r2SCAN + T-matrix and Boltzmann transport run on α-Ge, substitutional Pb atom (Pb_Ge), neutral (remark: this method missed its lab check) finished: lattice contribution to the thermal conductivity at 300 K with 1 × 10¹⁷ defects per cm³ = 60.2 W/mK, κ_L at 300 K with 1 × 10¹⁸ defects/cm³ = 59.1 W/mK, 300 K lattice thermal conductivity at a defect density of 1E19 cm-3 = 53.0 W/mK, κ_ph (T = 300 K, N_def = 1 × 10²⁰ cm⁻³) = 35.9 W/mK, 300 K lattice thermal conductivity at a defect density of 1E21 cm-3 = 15.1 W/mK
HSE06 run on Ti-doped wurtzite GaN with Ti on 12.5% of cation sites and charge-compensating vacancies on 4.17% of cation sites, stress-free, one quasi-random Ga40Ti6N48 cell (remark: this method missed its lab check) finished: calculated bandgap energy (counting any defect levels) = 2.78 eV
r2SCAN+rVV10 run on shorted FeCAP made of (001)-oriented Pca21 Hf0.5Zr0.5O2 and Mo(110) electrodes, 8 cation planes thick, ordered alloy, bcc Mo strained to fit the film, abrupt single-domain model, polarization counted from cubic fluorite, with 1/2 H added for each outermost cation at its top interface, polarized away from the top interface (remark: not checked against measurements) finished: electric field across the film thickness (negative when opposing the polarisation) = -0.8 MV/cm
BEEF-vdW on rev-vdW-DF2 geometries run on α-SiO2(0001) (quartz) bearing 9.7 geminal Si-OH groups per nm², ordered monolayer of the aminosilane C10H17NSi (O-H* + R-SiMe2(NMe2) → O-SiMe2R* + HNMe2, R = phenyl), 1.95 molecules per nm², 2 per cell (remark: this kind of calculation missed its lab check; such changes were mostly too negative) finished: ΔWF upon coating (vacuum-level offset, band bending not included) = -0.91 eV
HSE06 on r2SCAN geometries run on hexagonal AlN (P6_3mc, No. 186), wurtzite structure, in shear on (11-20) along [0001], other stresses relaxed (remark: past the first instability in r2SCAN; on a coarse k-mesh that may miss the band edges) finished: band gap at the r2SCAN maximum stress = 4.21 eV
HISS run on a Si dangling bond (backed by one Ge, one O and one Si) near the interface of HfO2/SiO2 on Si0.75Ge0.25(001) strained to Si, 0.6 Å into the Si0.75Ge0.25 from interface 1, the upper (001) face of Si0.75Ge0.25 against SiO2, total charge 0, reaction: Si-H + H′2 → Si-H′ + HH′ (remark: one path at one site in one model; an end point may not be fully relaxed; more than one step, with one saddle converged; the same calculation in HSE06 missed its lab check) finished: E_TS − [E(neutral passivated site) + E(H2, gas)] = 2.54 eV
ωB97M-V without VV10//ωB97X-D3(BJ) run on gaseous Sc(SiH3)3, name: tris(silyl)scandium finished: total dipole moment = 0.07 D
rev-vdW-DF2 run on SiHI2_ad → SiI2_ad + H_ad on δ-Ni2Si (100) (Ni-terminated, axes b < a < c) (remark: not checked against measurements; a bond is so stretched that an adsorbate may be little more than its pieces) finished: ΔE_r (each adsorbed species calculated separately) = -0.02 eV
B3LYP-D4/C-PCM with no outer waters run on [Au(OH)2]⁻ anion in water, linear, singlet finished: highest harmonic frequency = 3788 1/cm
transition-state theory on optB88-vdW//r2SCAN+rVV10 run on hydroxylated monoclinic ZrO2(-111), with 4.5 bridging OH per nm², carrying the product of O-H* + Ru(tmm)(CO)3 → O-Ru(CO)3(tmm·H)*, H2 adsorbed, 1.33 nm² cell, gas at 10 Pa (remark: not checked against measurements) finished: common logarithm of the fraction of sites occupied by the intact molecule at equilibrium at 250 °C, disregarding reactions = -8.2
HSE06 on r2SCAN geometries run on amorphous phase of InGaZnO4 (3 K/ps quench), O atom (bonded to 2 In and 1 Ga; 3.68 Å from the defect) at an O vacancy holding one H (charge -1; as H on metal; the missing O was bonded to 1 Ga and 3 Zn; nearest metals Zn at 2.0 Å, Ga at 2.0 Å, In at 2.1 Å, Zn at 2.8 Å and Ga at 2.9 Å) (remark: such values missed their lab check; a learned potential made the glass; metals trap two of the electrons, and in HSE06 such forms are almost never as stable as charge +1) finished: ¹⁷O quadrupole coupling C_Q (eQV_zz/h) = 2.56 MHz
LDA run on ZrO2:Ti (Pca2₁, Ti on 6.25% of cation sites), (001) film at -2% biaxial strain, one quasi-random Zr30Ti2O64 cell (remark: not checked against measurements) finished: cell length a = 5.097 Å, lattice constant b = 4.895 Å, c = 5.086 Å